- MnZn8 (space group I4/mmm): r2SCAN net moment 0.00 μB/atom
- AgScW2O8 (space group C2/m): HSE06 calculated least direct gap 4.25 eV, calculated band gap with spin-orbit coupling 4.16 eV, density 7.55 g/cm³, energy above competing phases 56 meV/atom
- Ca3Cu2Al7 (space group R-3m): r2SCAN density 3.17 g/cm³, energy above competing phases 3 meV/atom, cohesive energy 3.62 eV/atom, states at Fermi level 0.36 per eV per atom
- Tm3Cu4Si4 (space group Immm): r2SCAN (remark: 4f levels left out) calculated band gap 0.00 eV
- K2ZrTe3 (space group P2_1/c): r2SCAN+rVV10 bulk modulus 18 GPa
- Na2PdO2 (space group Immm): strained cells' levels (r2SCAN, without spin-orbit coupling) holes' deformation potential 1.6 eV
- CuNbO3F (space group P-1): HSE06 free path beyond which half of the heat is carried at 300 K by the Boltzmann equation in HSE06 32.5 nm, share of the heat-carrying phonons' scattering that is by four-phonon collisions at 300 K by the Boltzmann equation in HSE06 9.0 %
- YSc2O4 (space group Cmcm): PBEsol phonon-limited resistivity at 300 K 48.0 μΩ cm
- elpasolite Rb2NaAlF6 (space group Fm-3m): r2SCAN density 3.93 g/cm³, energy above competing phases -46 meV/atom, cohesive energy 4.60 eV/atom
- Rb2HgSnTe4 (space group I-42m), temperature: 300: PBEsol lattice thermal conductivity along c at 300 K by the Boltzmann equation in PBEsol 0.83 W/(m K)
- Y2GaSe (space group Cmcm): Boltzmann equation in the hybrid HSE06 share of the lattice thermal conductivity that is tunnelling between modes at 300 K by the Boltzmann equation in HSE06 2.55 %, mean width of the phonons, as a share of their frequency, at 300 K by the Boltzmann equation in HSE06 0.58 %
- Y2Ag3 (space group I4/mmm): r2SCAN calculated band gap 0.00 eV
- hexagonal Sb2Te (space group P-3m1): r2SCAN+D4 energy of formation -0.06 eV/atom
- In2Ge2O7 (space group C2/m): HSE06 energy of formation -1.69 eV/atom
- LiNb10O18 (space group P2_1/c): Meep, on r2SCAN wire-grid extinction ratio at 365 nm 11.7 dB, wire-grid transmittance at 365 nm 72 %
- Cd3BeS4 (space group P-43m): r2SCAN net moment 0.00 μB/atom
- MgIn2O4 (space group Imma): harmonic phonons in HSE06 (as a correction to r2SCAN's) mean phonon frequency by HSE06 345 cm⁻¹, zero-point energy by HSE06 64.2 meV per atom, lowest phonon among the waves that double the cell (negative if imaginary) by HSE06 73 cm⁻¹, top of the phonon spectrum by HSE06 679 cm⁻¹, root-mean-square displacement of O along one axis at 0 K by HSE06 0.0533 Å, mean force constant of O by HSE06 198 N/m
- Pa3Ru7P4 (space group C2/m): r2SCAN net moment 0.00 μB/atom
- BaTe3 (space group P-42_1m): HSE06, with r2SCAN's spin-orbit correction calculated band gap in the photodiode 1.38 eV
- Dy2CF2 (space group P-3m1): HSE06 (remark: 4f levels left out) calculated band gap 1.88 eV
- MgV3O7 (space group Pnma): HSE06 (remark: without scattering by spins) mean lattice thermal conductivity with one isotope of each element at 300 K by the Boltzmann equation in HSE06 2.68 W/(m K)
- kesterite Ag2ZnSnTe4, wavelength: 840, thickness: 500, diameter: 5, bias: 0, gap: HSE06, bands: semilocal, electron mobility: 2000, hole mobility: 100: a device simulation on DFT inputs (remark: with an input set by hand) mobility of electrons in the photodiode 2000.0 cm²/(V s), mobility of holes in the photodiode 100.0 cm²/(V s)
- Rb2MnF5 (space group P4/mmm): r2SCAN energy of formation -3.01 eV/atom
- CsP3O8 (space group P-1): r2SCAN net moment 0.00 μB/atom